Simulation summary

Q: What does r²SCAN give for K3Tb(PO4)2 (P21/m)?
A: The P a-axis RMS displacement at 298 K is 0.077 Å, the rms displacement of P along the b axis at 298 K is 0.078 Å, the √⟨u_c²⟩ of P at 298 K is 0.071 Å, the O a-axis RMS displacement at 298 K is 0.109 Å, the rms displacement of O along the b axis at 298 K is 0.113 Å and the √⟨u_c²⟩ of O at 298 K is 0.098 Å.

Q: What does r²SCAN+U+rVV10 give for manganese hydrazinium sulfate (Mn(N2H5)2(SO4)2) (P-1, triclinic)?
A: The Mn a-axis RMS displacement at 298 K is 0.106 Å, the rms displacement of Mn along the b axis at 298 K is 0.111 Å, the √⟨u_c²⟩ of Mn at 298 K is 0.117 Å, the N a-axis RMS displacement at 298 K is 0.116 Å, the rms displacement of N along the b axis at 298 K is 0.122 Å and the √⟨u_c²⟩ of N at 298 K is 0.119 Å.

Q: What does r²SCAN+rVV10 give for Mn1 Rb1 Sb1 (P4/nmm, tetragonal)?
A: The √⟨u_c²⟩ of Rb at 298 K is 0.141 Å, the u_rms of Rb perpendicular to c at 298 K is 0.135 Å, the √⟨u_c²⟩ of Mn at 298 K is 0.117 Å, the u_rms of Mn perpendicular to c at 298 K is 0.115 Å, the √⟨u_c²⟩ of Sb at 298 K is 0.118 Å and the u_rms of Sb perpendicular to c at 298 K is 0.105 Å.

Q: What does r²SCAN give for Al2 Cr1 Cu1 S8 Ti2 (Cm, monoclinic)?
A: The Cr a-axis RMS displacement at 298 K is 0.079 Å, the rms displacement of Cr along the b axis at 298 K is 0.078 Å, the √⟨u_c²⟩ of Cr at 298 K is 0.075 Å, the Ti a-axis RMS displacement at 298 K is 0.087 Å, the rms displacement of Ti along the b axis at 298 K is 0.083 Å and the √⟨u_c²⟩ of Ti at 298 K is 0.083 Å.

Q: What does r²SCAN give for Ca1 Ge2 O10 Sr1 Ti2 (P21, monoclinic)?
A: The Ti a-axis RMS displacement at 298 K is 0.071 Å, the rms displacement of Ti along the b axis at 298 K is 0.068 Å, the √⟨u_c²⟩ of Ti at 298 K is 0.069 Å, the Ge a-axis RMS displacement at 298 K is 0.063 Å, the rms displacement of Ge along the b axis at 298 K is 0.061 Å and the √⟨u_c²⟩ of Ge at 298 K is 0.068 Å.

Task: estimate the r²SCAN+rVV10 result for Cs2 Hf1 S3 (Cmcm, orthorhombic).
Answer: S a-axis RMS displacement at 298 K 0.172 Å, rms displacement of S along the b axis at 298 K 0.152 Å and √⟨u_c²⟩ of S at 298 K 0.135 Å

Task: estimate the r²SCAN+rVV10 result for Cl2 Li1 Rb1 (Cmcm, orthorhombic).
Answer: Rb a-axis RMS displacement at 298 K 0.137 Å, rms displacement of Rb along the b axis at 298 K 0.146 Å, √⟨u_c²⟩ of Rb at 298 K 0.189 Å, Li a-axis RMS displacement at 298 K 0.158 Å, rms displacement of Li along the b axis at 298 K 0.150 Å and √⟨u_c²⟩ of Li at 298 K 0.157 Å

Q: What does r²SCAN+U give for Hf1 Mo1 O6 Ta1 (P-31c, trigonal)?
A: The √⟨u_c²⟩ of Hf at 298 K is 0.082 Å, the u_rms of Hf perpendicular to c at 298 K is 0.057 Å, the √⟨u_c²⟩ of Ta at 298 K is 0.068 Å, the u_rms of Ta perpendicular to c at 298 K is 0.055 Å, the √⟨u_c²⟩ of Mo at 298 K is 0.054 Å and the u_rms of Mo perpendicular to c at 298 K is 0.054 Å.

Q: What does r²SCAN+rVV10 give for Ga2 P1 Sb1 (P-4m2, tetragonal)?
A: The √⟨u_c²⟩ of Ga at 298 K is 0.094 Å, the u_rms of Ga perpendicular to c at 298 K is 0.096 Å, the √⟨u_c²⟩ of Sb at 298 K is 0.085 Å, the u_rms of Sb perpendicular to c at 298 K is 0.091 Å, the √⟨u_c²⟩ of P at 298 K is 0.088 Å and the u_rms of P perpendicular to c at 298 K is 0.087 Å.

Task: estimate the r²SCAN+rVV10 result for Ba2GeSb4S10 (P42/mbc).
Answer: √⟨u_c²⟩ of S at 298 K 0.117 Å and u_rms of S perpendicular to c at 298 K 0.127 Å

Task: estimate the r²SCAN result for As1 F1 Sr1 Zn1 (P4/nmm, tetragonal).
Answer: √⟨u_c²⟩ of F at 298 K 0.107 Å and u_rms of F perpendicular to c at 298 K 0.100 Å

Q: What does r²SCAN give for Li2CaSiO4 (I-42m)?
A: The √⟨u_c²⟩ of O at 298 K is 0.093 Å and the u_rms of O perpendicular to c at 298 K is 0.077 Å.

Task: estimate the r²SCAN+rVV10 result for SrLaAgTe2Se (Cmcm).
Answer: Se a-axis RMS displacement at 298 K 0.099 Å, rms displacement of Se along the b axis at 298 K 0.105 Å and √⟨u_c²⟩ of Se at 298 K 0.096 Å

Q: What does r²SCAN give for beta-hafnium molybdate?
A: The Hf a-axis RMS displacement at 298 K is 0.061 Å, the rms displacement of Hf along the b axis at 298 K is 0.067 Å, the √⟨u_c²⟩ of Hf at 298 K is 0.062 Å, the Mo a-axis RMS displacement at 298 K is 0.079 Å, the rms displacement of Mo along the b axis at 298 K is 0.085 Å and the √⟨u_c²⟩ of Mo at 298 K is 0.068 Å.

Task: estimate the r²SCAN+U result for clinopyroxene manganese metagermanate.
Answer: O a-axis RMS displacement at 298 K 0.087 Å, rms displacement of O along the b axis at 298 K 0.088 Å and √⟨u_c²⟩ of O at 298 K 0.083 Å

Q: What does r²SCAN give for As1 Ge2 P3 Zn2 (C2, monoclinic)?
A: The Zn a-axis RMS displacement at 298 K is 0.097 Å, the rms displacement of Zn along the b axis at 298 K is 0.097 Å, the √⟨u_c²⟩ of Zn at 298 K is 0.096 Å, the Ge a-axis RMS displacement at 298 K is 0.079 Å, the rms displacement of Ge along the b axis at 298 K is 0.082 Å and the √⟨u_c²⟩ of Ge at 298 K is 0.082 Å.